Simulation summary

crystal  space group  system  method  smallest-magnitude principal value of the ¹³C hyperfine tensor [MHz]  principal ¹³C hyperfine coupling constant of intermediate magnitude [MHz]  ¹³C hyperfine tensor eigenvalue with the largest absolute value [MHz]  core-polarization contribution to the ¹³C isotropic hyperfine coupling constant [MHz]
carbon (C)  Fd-3m  Sn_{C}–V_{C}, charge -1, spin 1/2, about C2h symmetry, nucleus: C with 4 C at 1.52 to 1.55 Å, 2.4 Å from the atom with the most spin, mean of 4 alike  DFT-HSE06  7.18  7.29  12.6  -1.72
4H-carborundum  P6_3mc  C_{Si}–Mg_{Si}, 4H polytype, charge -1, spin 1/2, on the quasi-cubic site of Si and the quasi-cubic site of Si, about C1 symmetry, nucleus: C with 4 Si at 1.88 to 1.90 Å, 2.91 Å from the atom with the most spin  DFT-HSE06  7.76  7.99  21.9  -4.80